DFT results

C7H6ClNO2 (P-1, No. 2), at 1.5 GPa
functional: rVV10
remark: doubtful
electron effective mass: 4.30 m_e